SrNbO3 (space group No. 63) (at 5 GPa) was studied in GGA-PBE, where its DOS near E_F (about ±0.2 eV) equals 0.335 states/eV per atom and its enthalpy with the Pm-3m phase taken as zero equals 110.9 meV atom⁻¹.

D023 hafnium trialuminide ((110) biaxial strain, ε_∥ = +3%, ε_⊥ = 0) was studied in GGA-PBE, where its DOS near E_F (about ±0.2 eV) equals 0.285 states/eV per atom, its E_strained − E_unstrained equals 24.13 meV atom⁻¹ and its avg. in-plane stress (+ = tension) equals 6.932 GPa.

Within rev-vdW-DF2, WBiI (space group P-6m2) is found to have a DOS near E_F (about ±0.2 eV) of 0.976 states/eV per atom.

WCoAl2 (space group No. 123) was studied in GGA-PBE, where its DOS near E_F (about ±0.2 eV) equals 0.524 states/eV per atom and its Fermi velocity averaged over the Fermi surface equals 4.220 10⁵ m/s.

Within GGA-PBE, Co3NiSi4 (space group R3) (at 8 GPa) is found to have a DOS near E_F (about ±0.2 eV) of 0.389 states/eV per atom.

Within PBE+D3(BJ), TaMoSe4 (space group No. 187) (+2% [11-20] uniaxial strain) is found to have a DOS near E_F (about ±0.2 eV) of 0.437 states/eV per atom.

Within revTPSS, SrAl2PbO6 (space group P4/mmm) (at 2 GPa) is found to have a DOS near E_F (about ±0.2 eV) of 0.507 states/eV per atom.

ordered PtNiSi0.5Ge1.5 (space group No. 6) (+3.6% [010] uniaxial strain) was studied in rSCAN, where its DOS near E_F (about ±0.2 eV) equals 0.313 states/eV per atom.

IrCo (space group P63/mmc) was studied in GGA-PBEsol (remark: not the ground state), where its DOS near E_F (about ±0.2 eV) equals 1.389 states/eV per atom, its Fermi velocity averaged over the Fermi surface equals 3.090 10⁵ m/s, its spin polarisation near the Fermi level equals -17.33 % and its largest local magnetic moment (spin contribution) equals 1.738 Bohr magnetons.

Ge2Si3C3Sn2 (space group R3m) (+2.4% biaxial strain in the (0001) plane) was studied in GGA-PBE, where its DOS near E_F (about ±0.2 eV) equals 0.094 states/eV per atom, its E_strained − E_unstrained equals 13.29 meV atom⁻¹ and its avg. in-plane stress (+ = tension) equals 5.043 GPa.

GePb3C3Sn (space group No. 6) ((100) biaxial strain, ε = -1%) was studied in RPBE, where its DOS near E_F (about ±0.2 eV) equals 0.169 states/eV per atom.

Co5Pt3Ni2 (space group P4/mmm) was studied in AM05, where its DOS near E_F (about ±0.2 eV) equals 1.321 states/eV per atom, its spin polarisation near the Fermi level equals -70.91 % and its largest local magnetic moment (spin contribution) equals 1.754 Bohr magnetons.

β1-NiZn (-1% [110] uniaxial strain) was studied in WC, where its DOS near E_F (about ±0.2 eV) equals 0.304 states/eV per atom, its E_strained − E_unstrained equals 0.519 meV atom⁻¹ and its uniaxial stress (tension positive) equals -1.228 GPa.

Within TPSS, NaBaSnBiO6 (space group No. 216) (remark: doubtful) is found to have a DOS near E_F (about ±0.2 eV) of 0.103 states/eV per atom.

ordered Ni3Ga0.5Al0.5 (space group No. 123) (at 1.5 GPa) was studied in PW91, where its DOS near E_F (about ±0.2 eV) equals 0.847 states/eV per atom, its spin polarisation near the Fermi level equals -42.08 % and its largest local magnetic moment (spin contribution) equals 0.268 Bohr magnetons.

PdNi3Ge2Si2 (space group No. 6) was studied in GGA-PBE, where its DOS near E_F (about ±0.2 eV) equals 0.297 states/eV per atom.

cobalt monoboride (space group No. 62) ((001) biaxial strain, ε = -1.6%) was studied in DFT-LDA (remark: doubtful), where its DOS near E_F (about ±0.2 eV) equals 0.130 states/eV per atom.

Experimentally, unstrained Mn2As (P4/nmm) has an ordered moment of 3.7 μB (for Mn, site I, neutron diffraction). Mn2As (space group P-62m) (on the lattice of Mn2P) was studied in LAK, where its DOS near E_F (about ±0.2 eV) equals 0.727 states/eV per atom, its spin polarisation near the Fermi level equals -78.23 % and its largest local magnetic moment (spin contribution) equals 3.098 Bohr magnetons.

Se (space group C2/m) was studied in MS2 (remark: doubtful), where its DOS near E_F (about ±0.2 eV) equals 0.063 states/eV per atom.

Within GGA-PBEsol, CsCl-type ScPt is found to have a DOS near E_F (about ±0.2 eV) of 0.586 states/eV per atom, a Fermi velocity averaged over the Fermi surface of 7.666 10⁵ m/s, a Drude plasma energy ħω_p averaged over directions of 7.309 eV and a ρ_0λ averaged over transport directions of 7.182 10⁻¹⁶ Ω m².

Within GGA-PBE, CoAuIn4 (space group R-3m) (-1.2% biaxial strain in the (10-10) plane) is found to have a DOS near E_F (about ±0.2 eV) of 0.591 states/eV per atom, an E_strained − E_unstrained of 2.190 meV atom⁻¹ and an avg. in-plane stress (+ = tension) of -1.312 GPa.

In experiments on unstrained SrRuO3 (perovskite, Pnma), the ordered moment is 1.4 μB (for Ru, neutron diffraction). tetragonal monostrontium ruthenate (space group No. 140) ((110) biaxial strain, ε_∥ = +1.5%, ε_⊥ = 0) was studied in r²SCAN, where its DOS near E_F (about ±0.2 eV) equals 0.278 states/eV per atom, its spin polarisation near the Fermi level equals -77.56 %, its largest local magnetic moment (spin contribution) equals 1.464 Bohr magnetons and its avg. in-plane stress (+ = tension) equals 6.241 GPa.

Ti3Sn (space group No. 221) (+0.75% [001] uniaxial strain) was studied in SCAN, where its DOS near E_F (about ±0.2 eV) equals 1.204 states/eV per atom and its Fermi velocity averaged over the Fermi surface equals 1.932 10⁵ m/s.

ordered W0.5Mo0.5 (space group No. 65) ((001) biaxial strain, ε = -4.5%) was studied in revTPSS, where its DOS near E_F (about ±0.2 eV) equals 0.534 states/eV per atom, its Fermi velocity averaged over the Fermi surface equals 8.044 10⁵ m/s, its E_strained − E_unstrained equals 124.4 meV atom⁻¹ and its avg. in-plane stress (+ = tension) equals -30.20 GPa.

Within rev-vdW-DF2, ordered Ta0.5Nb0.5C (space group No. 156) (with the lattice vectors of TaNbN2) is found to have a DOS near E_F (about ±0.2 eV) of 0.683 states/eV per atom.

IrCo7 (space group No. 187) ((0001) biaxial strain, ε = +1.5%) was studied in GGA-PBEsol, where its DOS near E_F (about ±0.2 eV) equals 0.984 states/eV per atom, its spin polarisation near the Fermi level equals -39.54 %, its largest local magnetic moment (spin contribution) equals 1.758 Bohr magnetons, its E_strained − E_unstrained equals 7.447 meV atom⁻¹ and its avg. in-plane stress (+ = tension) equals 7.695 GPa.

Heusler MnRu2Si (space group Fm-3m) (+3% biaxial strain in the (001) plane, other dimensions held) was studied in r²SCAN, where its DOS near E_F (about ±0.2 eV) equals 0.570 states/eV per atom, its Fermi velocity averaged over the Fermi surface equals 3.735 10⁵ m/s, its spin polarisation near the Fermi level equals 85.50 % and its largest local magnetic moment (spin contribution) equals 3.521 Bohr magnetons.

rocksalt indium mononitride was studied in WC (remark: doubtful), where its DOS near E_F (about ±0.2 eV) equals 0.011 states/eV per atom.

An atomically thin sheet of chromium diselenide (uniaxially strained in-plane by +4%, normal to a shortest lattice vector) was studied in GGA-PBE, where its DOS near E_F (about ±0.2 eV) equals 0.787 states/eV per atom, its spin polarisation near the Fermi level equals 84.35 %, its largest local magnetic moment (spin contribution) equals 2.385 Bohr magnetons, its E_strained − E_unstrained equals 7.741 meV atom⁻¹ and its uniaxial membrane stress (negative in compression) equals 1.687 N/m.

Within vdW-DF, MoNbSe4 (space group No. 65) (with the lattice vectors of MoVSe4) is found to have a DOS near E_F (about ±0.2 eV) of 0.712 states/eV per atom.

Within DFT-LDA, ZrHfGeN (space group No. 160) (uniaxially strained by +3% along [0001], zero transverse strain) is found to have a DOS near E_F (about ±0.2 eV) of 0.401 states/eV per atom and a Fermi velocity averaged over the Fermi surface of 6.255 10⁵ m/s.

Within r²SCAN+rVV10, Pt3PdGe2Si2 (space group No. 6) (-0.8% [100] uniaxial strain) is found to have a DOS near E_F (about ±0.2 eV) of 0.234 states/eV per atom.